hybrid DFT (HSE06) run on rhombohedral ordered Cd0.5Zn0.5O (#166) finished: E_form = -1.18 eV per atom
DFT (r2SCAN) run on ThCr2Si2-type Pd2BaAs2 (#139) finished: E_form = -0.83 eV per atom